Computed values

At the BLYP level, Fe2CoMn (R3m) (on the lattice of Fe2CoPt) shows a net moment of 2.49 μB per atom.

At the DFT (PBEsol) level, tetragonal LiAsCr4O8 (I-4m2) (biaxial ε_∥ = -0.5%, (001) plane) shows a net moment of 0.00 μB per atom.

According to DFT (PBE), tetragonal VNbMo2O10 (P4mm) has a net moment of 0.01 μB per atom.

According to DFT (PBEsol), orthorhombic Mg3Mn4O7 (Immm) ((100) biaxial strain, ε_∥ = -3.6%, ε_⊥ = 0) has a net moment of 1.23 μB per atom.

According to vdW-DF2, FeNiB2 (Amm2) (+0.75% shear strain between [001] and [010]) has a net moment of 0.29 μB per atom.

At the DFT (PBEsol) level, tetragonal CoNi2Al3 (P4/mmm) ((001) biaxial strain, ε_∥ = +2%, ε_⊥ = 0) shows a net moment of 0.07 μB per atom.

At the PBE+U level, monoclinic LiCr3O6 (P2) shows a net moment of 0.70 μB per atom.

According to LDA (VWN), a sheet of MnPS3 (on the lattice of MnPSe3) has a net moment of 0.92 μB per atom.

According to DFT (LDA), tetragonal Mn2PtNi5 (P4/mmm) (under uniaxial strain of -3% in the [100] direction) has a net moment of 1.04 μB per atom.

At the WC level, rhombohedral Mn2FeTe3 (R32) shows a net moment of 1.59 μB per atom.

At the DFT (PBEsol) level, rhombohedral Eu2SeTe (R-3m) (biaxial ε_∥ = +1.6%, (0001) plane) shows a net moment of 3.50 μB per atom.

According to LAK, CuTlO2 (R-3m) (at 6 GPa) has a net moment of 0.47 μB per atom.

At the PBE+U level, rhombohedral SrTa2V2O11 (R-3m) shows a net moment of 0.00 μB per atom.

According to DFT (PBE), trigonal MnNbP2 (P-3m1) has a net moment of 0.49 μB per atom.

According to PBE+U, Na2NiAlF7 (Imma) has a net moment of 0.00 μB per atom. When it is measured, the saturation moment per atom is 0.0136 μB (spontaneous moment, extrapolated to 0 K, magnetisation).

According to DFT (PBE), hexagonal MoVS4 (P-6m2) (in the unit cell of MoVSe4) has a net moment of 0.15 μB per atom.

At the DFT (PBEsol) level, tetragonal Sr2ZrCrO6 (P4/mmm) shows a net moment of 0.20 μB per atom.

At the DFT (r2SCAN) level, tetragonal CsMg2V3O10 (P4/mmm) shows a net moment of 0.00 μB per atom.

At the WC level, hexagonal Fe7Sn4 (P-6m2) shows a net moment of 1.37 μB per atom.

At the DFT (PBE) level, A-Nd2O3 shows a net moment of 1.20 μB per atom.

At the LAK level, CdZnMn4O8 (F222) (+3% biaxial strain in the (001) plane) shows a net moment of 0.00 μB per atom.

According to DFT (PBEsol), rutile VO2 (biaxial ε_∥ = +1.5%, (110) plane) has a net moment of 0.33 μB per atom.

According to TPSS, triclinic CuMnO2 (P-1) (biaxial ε_∥ = +2.4%, (100) plane) has a net moment of 0.00 μB per atom.

According to hybrid DFT (HSE06), monoclinic HgMnTe2 (Cm) (in the unit cell of CdMnTe2) has a net moment of 0.00 μB per atom.